Simulation summary

Pd₃Au₂Ga₂ intermetallic (space group C2/m, No. 12), under uniaxial strain of -3% in the [001] direction; r2SCAN meta-GGA (remark: doubtful: the cells may differ in a second way, such as a distortion that only some of them made, so their differences needn't come from the stated change); cell parameter a 8.265 Å; unit cell dimension b 3.998 Å; ρ 12.65 g/cm³; avg. NN distance rNN 2.575 Å; shortest center-to-vertex distance in the Pd coordination polyhedron 2.504 Å; longest Pd–neighbour distance in the first coordination sphere 3.420 Å
PbMn5S6 (space group P3m1); DFT (PBEsol); enthalpy of formation -0.35 eV/atom
CaCoSn₂ intermetallic (space group P4/nmm, No. 129), external pressure of 6 GPa; r2SCAN meta-GGA; cell parameter a 4.212 Å; c 9.390 Å; ρ 6.707 g/cm³; avg. NN distance rNN 2.759 Å; Sn-site bond distance averaged over the first neighbor shell 2.916 Å
MoPd₅ intermetallic (space group P6̄2m, No. 189); PBEsol+DMFT; maximum dynamically screened moment of a d shell in the paramagnetic state 0.406 μ_B; maximum short-time (τ = 0) d-shell moment 1.916 μ_B; quasiparticle mass enhancement factor m*/mb 1.196